Task: estimate the DFT-PBEsol result for the (001) surface plane of orthorhombic Co₄Ni (Immm) (6.1 Å film).
Answer: WF 4.59 eV

Q: What does vdW-DF3-opt2 give for the (001) surface plane of tetragonal AuCu (I4₁/amd) (12.0 Å film)?
A: The WF is 5.12 eV.

Q: What does PBEsol+D3(BJ) give for the (100) surface plane of tetragonal B₃N₂As (I4̄m2) (5.7 Å film) (remark: doubtful)?
A: The WF is 4.05 eV.

Q: What does DFT-PBEsol give for the (001) surface plane of triclinic LaNiCu₂ (P1̄) (6.0 Å film)?
A: The WF is 4.31 eV.

Task: estimate the DFT (r2SCAN) result for a two-dimensional structure of monoclinic SnMoSe₄ (Cm) (2 layers).
Answer: WF 5.55 eV

Task: estimate the DFT-PBEsol result for the (001) surface plane of tetragonal Zr₂VMnGe₂ (P4̄m2) (21.2 Å film) (remark: doubtful).
Answer: WF 3.21 eV

Q: What does DFT-PBEsol give for the (100) surface plane of tetragonal TiW₂ (I4/mmm) (11.0 Å film)?
A: The WF is 4.01 eV.

Task: estimate the DFT-PBEsol result for the (100) surface plane of tetragonal Au₃SnSb₂ (I4/mmm) (4.0 Å film) (remark: doubtful).
Answer: WF 4.47 eV

Task: estimate the DFT (r2SCAN) result for the (001) surface plane of orthorhombic YPdAl (Pnma) (11.5 Å film).
Answer: WF 3.24 eV

Q: What does DFT (r2SCAN) give for a (010) film of HfZr3Nb (about 14 Å thick (on the ordered crystal's own axes), with Ti for the outermost Zr)?
A: The WF is 3.93 eV.

Task: estimate the DFT (r2SCAN) result for the (010) surface plane of orthorhombic CoCuInBi (Pmc2₁) (16.4 Å film).
Answer: WF 4.31 eV

Q: What does r2SCAN+D4+SOC give for the (100) surface plane of orthorhombic Sr₂Au₂Al (Fdd2) (8.1 Å film)?
A: The WF is 2.90 eV.